DFT results

r2SCAN+U gives V_Mo⁰ in trigonal HfMo2O8 (P-31c) a change in total supercell magnetisation on introducing a vacancy of 0.00 Bohr magnetons.
r2SCAN meta-GGA predicts that TaRuP (Pnma) has a crystal density of 12.42 g/cm3, an energy relative to competing phases of -55 meV per atom, an E_coh per atom of 6.70 eV/atom and a DOS(EF) of 0.20 per eV per atom.
r2SCAN meta-GGA predicts that MnAl2 (I4/mmm) has a mean E_vac for a set of vacancies of 0.91 eV.
r2SCAN, against HSE06's band edges predicts that Mg_In in ordered In0.25Ga0.75N (Cm) has a defect acceptor level above the valence band edge of 0.34 eV and a distance of the deepest charge transition level from the closer band edge of 0.34 eV.
the study of a defect (r2SCAN, against HSE06's band edges) predicts that Pd_i in PbS2 (I4/mcm) has a defect formation energy at mid-gap under the most favorable growth conditions of 1.85 eV and a formation energy of the interstitial with the Fermi level at midgap, referenced to the pure element of 0.82 eV.
DD-r2SCANH with spin-orbit coupling predicts that Mg2TiSn(SO4)6 (R3) has a computed E_gap of 6.45 eV.
r2SCAN+rVV10 predicts that ordered GaSb0.75As0.25 (I-42m) has a crystal density of 5.56 g/cm3, an energy relative to competing phases of 15 meV per atom and an E_coh per atom of 3.20 eV/atom.
HSE06 hybrid DFT gives Tl2GeTeO6 (R3) a computed smallest direct band-gap energy Eg,dir of 3.24 eV.